We ran r2SCAN+rVV10 shifted to the HSE06 gap on CsHgAsS3 (P2_1/c) and found that its E_onset (direct absorption, α = 1/μm) is 2.92 eV, its calculated blueshift of the absorption onset from the bandgap is 0.06 eV, its E_onset (direct absorption, α = 10/μm) is 3.34 eV, its absorption coefficient at 589 nm from direct transitions is 0.00 per μm and its theoretical maximum power conversion efficiency of a 0.5 μm thick solar cell from direct absorption is 5.5 %.
We ran r2SCAN+U on Ba2NiOsO6 (Fm-3m) and found that its occupation n_2p per O atom is 5.1 and its centroid of the occupied O 2p PDOS (EF = 0) is -3.58 eV.